First-principles data

r2SCAN run on amorphous In-Ga-Zn oxide (In:Ga:Zn = 3:1:1), O atom (bonded to 4 In; 3.49 Å from the defect) at an O vacancy holding one H (charge -1; as H on metal; the missing O was bonded to 3 In and 1 Ga; nearest metals Ga at 1.4 Å, In at 2.0 Å, In at 2.5 Å, In at 3.6 Å and Ga at 3.9 Å) (remark: not checked against measurements; a learned potential made the glass; metals trap two of the electrons, and in HSE06 such forms are almost never as stable as charge +1; without the cell's charged background, about 0.2 eV higher per unit of positive charge; with the core hole its sign may differ) finished: initial-state O 1s binding-energy shift (relative to its element's mean in the defect-free film) = -0.46 eV, initial-state O 1s binding-energy shift (relative to the same atom without the defect) = 0.03 eV
r2SCAN run on wurtzite GaN, (V_Ga–H_i) defect complex, charge -1, C1 but nearly Cs symmetry, local vibrational mode: the 3rd highest of 4, a bend or wag of H across its bond to N finished: share of the mode's kinetic energy (on the defect's H) = 0.88, share of the mode's kinetic energy (on an N 1.03 Å from the defect's H) = 0.10, angle of the motion from the c axis (for the defect's H) = 38 degrees
r²SCAN+rVV10 run on short-circuited SrVO3/PbTiO3/SrVO3 (001) capacitor with a tetragonal P4mm film and SrO-terminated electrodes, 17 cation planes thick, ending in TiO2, cubic perovskite SrVO3 strained to fit the film, abrupt single-domain model, planes counted from the interface that the polarization points away from (remark: not checked against measurements) finished: density of states at the Fermi level in cation plane 13 = 0.33 per eV per cation, density of states at the Fermi level in cation plane 14 = 0.0052 per eV per cation, density of states at the Fermi level in cation plane 15 = 0.61 per eV per cation, density of states at the Fermi level in cation plane 16 = 0.0075 per eV per cation, density of states at the Fermi level in cation plane 17 = 0.64 per eV per cation
harmonic transition-state theory on RPBE//rev-vdW-DF2 run on the reaction RhCl(PF3)2* + Al(CH3)2* → Al(CH3)2Cl* + Rh(PF3)2* on Rh(211) (remark: the barrier may be far too high, as the path may not begin at the reactant's lowest pose; only an estimate, as no saddle converged) finished: log10 of the backward rate constant in s⁻¹ (300 °C, per site at unit coverages) = 0.5
CCSD(T)//ωB97X-D3(BJ) run on dissociative electron attachment to gas-phase SbH2F yielding F⁻ and SbH2 (remark: not checked against measurements) finished: thermochemical threshold energy at 0 K = 1.02 eV
transition-state theory on rev-vdW-DF2//r²SCAN+rVV10 run on bare tungsten(110), reaction HfCp2Cl2 → Hf(C5H5)2Cl* + Cl* (HfCp2Cl2 = dichlorobis(cyclopentadienyl)hafnium) at a full inhibitor layer of acetylacetone (enol) (bound by Hacac → C5H7O2* + ½ H2; 2.7 per nm²), 1.48 nm² surface unit cell, gas-phase pressure of 10 Pa (remark: not checked against measurements; other bonds change too; the inhibitors move aside, over an unknown barrier; with estimated vibrations) finished: Arrhenius activation energy of the reaction from the adsorbed state (250 °C) = 0.55 eV, log10 of the rate constant of the reaction from the adsorbed state in s⁻¹ (250 °C) = 6.7, log10 of the forward rate per site in s⁻¹, ignoring the reverse reaction (250 °C) = -3.6
r²SCAN on HSE06 geometries run on zinc blende GaAs, V_As defect, charge 0, spin 1/2, about Cs symmetry, nucleus: As with 4 Ga at 2.44 to 2.48 Å, 2.48 Å from the atom with the most spin, mean of 2 alike (remark: this charge is never the stable one; the sign means little, as η is near 1) finished: quadrupole coupling eQVzz/h of ⁷⁵As = 22.1 MHz
r2SCAN run on amorphous InGaZnO_x (In/Ga/Zn molar ratio 1/4/1), H atom (neighbours Ga at 1.62 Å (which has 3 O), Ga at 1.81 Å (4 O); nearest O at 2.55 and 2.64 Å; H at 2.25 Å) at an O vacancy holding two H (charge +1; as two H on metals; the missing O was bonded to 3 Ga and 1 Zn; nearest metals Ga at 1.8 Å, Ga at 2.0 Å, Ga at 2.4 Å, Zn at 2.5 Å and Ga at 3.5 Å) (remark: a learned potential made the glass; the structure isn't a minimum in HSE06; this form is never the stable one in HSE06) finished: isotropic ¹H hyperfine coupling = 27.4 MHz, principal ¹H hyperfine value (smallest in size) = 22.9 MHz, principal ¹H hyperfine value (middle in size) = 23.8 MHz, principal ¹H hyperfine value (largest in size) = 35.3 MHz